First-principles data

| crystal | symmetry | method | result |
|---|---|---|---|
| Nb2MoO6 | C2/m | r2SCAN+U | elastic constant C46 17.9 GPa |
| Ba2Pd2Zn3 | C2/m | r²SCAN | elastic constant C11 82.0 GPa; elastic constant C12 32.3 GPa; elastic constant C13 30.8 GPa; elastic constant C22 96.8 GPa; elastic constant C23 57.3 GPa; elastic constant C33 74.8 GPa |